First-principles data

When Ga3NiBa (I4mm, tetragonal) is calculated with SevenNet-l3i5 (machine-learned potential), the formation energy is -0.43 eV atom⁻¹.
We ran vdW-DF-C09 on Co3Ni5Cu2 (P3m1) (remark: doubtful: it includes the strain energy of another functional's geometry) and found that its formation energy is 0.02 eV atom⁻¹.
When Cu2HgSnSe2S2 (Fmm2) is calculated with HSE06, the formation energy is -0.39 eV atom⁻¹.
When SbAs3Ag4Se8 (R-3m) is calculated with r2SCAN+D3(BJ), the formation energy is -0.12 eV atom⁻¹.
We ran HSE06 on Al2NiIr2Ru3 (P4/mmm, tetragonal) (remark: doubtful: it includes the strain energy of another functional's geometry) and found that its formation energy is -0.33 eV atom⁻¹.
When La2Rh2Au (Cmmm) is calculated with BLYP (remark: doubtful: it includes the strain energy of another functional's geometry), the formation energy is -0.88 eV atom⁻¹.
When Zn2Ag9Sr3 (Immm, orthorhombic) is calculated with PBEsol, the formation energy is -0.18 eV atom⁻¹.
When FeHf4Si (P4/mcc, tetragonal) is calculated with mBEEF (remark: doubtful: it includes the strain energy of another functional's geometry), the formation energy is -0.35 eV atom⁻¹.
We ran r2SCAN+SOC on Sn2PdPt3La2 (P3m1, trigonal) (remark: doubtful: it includes the strain energy of another functional's geometry) and found that its formation energy is -0.96 eV atom⁻¹.
We ran r2SCAN on beta-Li3TaO4 (C2/c) and found that its formation energy is -2.71 eV atom⁻¹.
We ran PBEsol on Ni2Pd2Pt4FeMn11 (I4mm, tetragonal) (remark: doubtful) and found that its formation energy is -0.06 eV atom⁻¹.
We ran HSE06 on RhGe4 (P3121, trigonal) (remark: doubtful: it includes the strain energy of another functional's geometry) and found that its formation energy is -0.24 eV atom⁻¹.
When MoOI4 (I4/m, tetragonal) is calculated with LDA, the formation energy is -1.30 eV atom⁻¹.
When VRu2Zn (P4/mmm) is calculated with PET-MAD-S 1.6 (machine-learned potential), the formation energy is -0.31 eV atom⁻¹.
When LaZr2Ga2 (I4/mmm) is calculated with r2SCAN+SOC (remark: doubtful: it includes the strain energy of another functional's geometry), the formation energy is -0.49 eV atom⁻¹.
We ran LDA on Ca2GeS4 (Fddd, orthorhombic) (remark: doubtful: it includes the strain energy of another functional's geometry) and found that its formation energy is -1.46 eV atom⁻¹.
We ran BEEF-vdW on Mo2NbTiN4 (P-6m2, hexagonal) (remark: doubtful: it includes the strain energy of another functional's geometry) and found that its formation energy is -0.79 eV atom⁻¹.
We ran PBEsol on SnPt2Sb3 (Pm, monoclinic) and found that its formation energy is -0.48 eV atom⁻¹.
When Zn3Hg2Se3Te2 (Cm, monoclinic) is calculated with HSE06, the formation energy is -0.55 eV atom⁻¹.
When Nb2Ta9 (C2/m, monoclinic) is calculated with HSE06 (remark: doubtful: it includes the strain energy of another functional's geometry), the formation energy is -0.01 eV atom⁻¹.
We ran SevenNet-l3i5 (machine-learned potential) on AgHf6Sb2 (P-62m, hexagonal) and found that its formation energy is -0.29 eV atom⁻¹.
We ran r2SCAN on W2Te3Se3 (P-1, triclinic) (remark: doubtful: it includes the strain energy of another functional's geometry) and found that its formation energy is -0.08 eV atom⁻¹.
When Au2Sn3 (R-3c) is calculated with r2SCAN+D3(BJ) (remark: doubtful: it includes the strain energy of another functional's geometry), the formation energy is -0.08 eV atom⁻¹.
We ran r2SCAN on Zn2Pd8As (Immm, orthorhombic) and found that its formation energy is -0.36 eV atom⁻¹.